Calculated properties

When the gas-phase protolysis InF3 + CH3CH(CH3)OH → In(CH3CH(CH3)O)F2 + HF is calculated with ωB97X-D3(BJ), the In-O distance (new bond, first product) is 1.95 Å, the Mayer bond order between the newly bonded In and O atoms in the first product is 1.01, the Hirshfeld stockholder charge on the first product's indium atom is 0.87 e, the H–F internuclear separation for the new bond in the second-listed product is 0.93 Å and the Mayer's bond order for the new hydrogen-fluorine bond in the second-listed product is 0.97. When In-O hydrolysis TS in water, InCl₂(H₂O)-OIn(OH)₂(H₂O) cluster model of In₂O₃ (3 further explicit waters, in pure water, hydrolysis; at this point: In-O breaks) is calculated with B3LYP-D4/C-PCM, the d(In–O) for the bond to the leaving group is 3.057 Å and the magnitude of the imaginary wavenumber is 80 1/cm. We ran ωB97X-D3(BJ) on the product complex of the gas-phase ligand exchange Al(CH3CH(CH3)O)(CH3)2 + In(CH3)3 → Al(CH3)3 + In(CH3CH(CH3)O)(CH3)2 (total electron spin 0) and found that its r_In–O (bond formed during the reaction) is 2.17 Å and its MBO of the In–O bond that forms in the reaction is 0.28. When the reaction of In(CH₃)₃ with H₂O₂ to form In(CH₃)₂(OOH) and CH₄ in the gas phase is calculated with ωB97X-D3(BJ), the In-O distance (new bond, first product) is 2.04 Å, the Mayer bond order between the newly bonded In and O atoms in the first product is 0.84, the Hirshfeld stockholder charge on the first product's indium atom is 0.65 e, the H–C internuclear separation for the new bond in the second-listed product is 1.10 Å and the Mayer's bond order for the new hydrogen-carbon bond in the second-listed product is 1.00.